Calculated properties

## OH-terminated m-HfO2(-111) (terminal OH: 2.3 nm⁻², bridging OH: 2.3 nm⁻²), Hf atom (in H2HfO2; bonded to 2 O, and to 2 O of the surface) of the adsorbed product of the step O-H* + O-Hf(OH)3* → (O)2Hf(OH)2* + H2O (earlier: HfCl4 binds at O-H and loses Cl as HCl, then H2O replaces the grafted group's Cl with OH, releasing HCl (three times)), coverage 0.76 per nm²
r2SCAN+rVV10 results
remark: the product may have lower forms
smallest bond length d(Hf–O): 1.93 Å
length of the longest hafnium–oxygen bond: 2.04 Å
distance from Hf to the nearest surface O atom: 1.89 Å
longest adsorbate–surface Hf–O bond: 1.93 Å
height above the topmost non-hydrogen atom of the adsorbate-free surface: 0.8 Å